compound  symmetry  theory  magnetic moment [μB per atom]
UTl₃Br₆  #14  r²SCAN+U  0.3
VO(HPO₄)·2H₂O  #14  r²SCAN+U+rVV10  0.0